Calculated properties

Crystal, Space group, Method, Shear modulus μ [GPa], Modulus of elasticity in tension [GPa], Lateral contraction ratio ν, Calculated density [g/cm³], Bulk modulus of elasticity [GPa], Universal anisotropy factor AU, measured
tetragonal LaCoZnGa2, P4/mmm, r²SCAN, 49.4, 125, 0.26, 6.97, 87.9, 1.9, -
orthorhombic BaIr2Zn3, Cmcm, r²SCAN, 24.0, 66.4, 0.38, 10.2, 92.9, 4.3, -
monoclinic gallium(III) telluride, Cc, r2SCAN+rVV10, 19.8, 49.0, 0.24, 5.56, 30.6, 0.86, "Ga2Te3 (zinc blende, F-43m): density = 5.57 g/cm³"
hexagonal CrMnB4, P6/mmm, r²SCAN, 176, 413, 0.17, 5.28, 199, 0.46, -
hexagonal SrRh6B4, P6/mmm, r²SCAN, 93.3, 241, 0.29, 8.04, 192, 0.20, -
MoCr2, Fd-3m, r²SCAN, 60.1, 168, 0.40, 8.57, 273, 4.3, -
orthorhombic LaRu2GeC, Cmcm, r²SCAN, 66.2, 175, 0.32, 8.50, 163, 0.49, -
hexagonal Ca6FeN5, P63/mcm, r²SCAN, 38.4, 99.8, 0.30, 2.99, 82.9, 0.59, -
orthorhombic Sc3HfSb4, Cmmm, r2SCAN+rVV10, 46.9, 118, 0.26, 6.71, 80.2, 1.2, -
cubic MnPdAuIn, F-43m, r²SCAN, 25.5, 71.8, 0.41, 11.5, 127, 12, -
monoclinic La4P2TeS, P2/m, r2SCAN+rVV10, 41.5, 105, 0.26, 5.65, 74.3, 1.5, -
hexagonal molybdenum trioxide, P6/mmm, r²SCAN, 112, 276, 0.24, 4.02, 175, 1.6, "MoO3 (orthorhombic, Pnma): density = 4.69 g/cm³"
TlEuPS4, Pnma, r2SCAN+rVV10, 12.0, 31.7, 0.32, 5.00, 28.2, 3.4, -
orthorhombic Ba3Mg2In9, Immm, r²SCAN, 21.1, 53.6, 0.27, 6.06, 37.7, 0.68, -
orthorhombic La2PdPt2, Immm, r²SCAN, 27.0, 74.3, 0.37, 11.1, 98.1, 0.32, -
PdIrSe6, P-1, r2SCAN+rVV10, 30.3, 73.5, 0.21, 6.94, 30.0, 5.2, -
V6MnFe, I4/mmm, r²SCAN, 77.2, 191, 0.24, 6.74, 123, 0.24, -
hexagonal ZrZn3, P63/mmc, r²SCAN, 41.0, 110, 0.34, 7.45, 112, 0.86, -
hexagonal Ti4RhC2Se, P-6m2, r²SCAN, 84.0, 219, 0.31, 6.33, 187, 0.73, -
SrLaMnSbO6, Pc, r2SCAN+U, 64.1, 167, 0.30, 6.25, 142, 0.13, -
monoclinic FeGa2(PO4)3, C2, r2SCAN+U, 24.8, 60.4, 0.22, 3.37, 34.9, 0.53, -
tetragonal Sc3AuIn2, P4/mmm, r²SCAN, 38.8, 100, 0.29, 7.25, 81.2, 1.2, -
triclinic ZnGaAlTeSe3, P1, r2SCAN+rVV10, 26.1, 65.4, 0.25, 4.92, 43.8, 1.0, -
La5As4P, Immm, r2SCAN+rVV10, 45.5, 113, 0.24, 5.85, 72.9, 0.73, -